[transition-state theory on optB88-vdW//r2SCAN+rVV10] Mo(110)-(2×1)-O (0.5 ML, threefold hollow sites), reaction [C4H9S]* + HfCl4 → Cl* + [C4H9S]HfCl3* at a full inhibitor layer of butanethiol (bound by BuSH → C4H9S* + ½ H2; 5.0 per nm²), less one molecule per cell,, 1.82 nm² cell, gas at 10 Pa (remark: not checked against measurements; from a constrained structure, not a true saddle; the product can fall back, so it assumes a further step that takes 1 s; the reference layer relaxed to a lower form; the top may be a constrained point on the way into the layer; with estimated vibrations): log10 of the net rate per site in s⁻¹, ignoring competing reactions (150 °C) = 1.6, log10 of the net rate per site in s⁻¹, ignoring competing reactions (250 °C) = -0.6, log10 of the net rate per site in s⁻¹, ignoring competing reactions (350 °C) = -2.7
[r2SCAN+rVV10] clean TiN(100), full inhibitor layer of 2,2,6,6-tetramethyl-3,5-heptanedione (enol) (bound by Hthd → C11H19O2* + ½ H2), 1.78 nm² cell, 1.7 molecules per nm²: diameter of the widest opening once the most weakly held molecule is removed = 4.3 Å, fraction of the surface covered by the molecules' van der Waals spheres = 0.86, diameter of the widest opening = 2.7 Å, mean height of the molecules' top atoms above the surface = 5.9 Å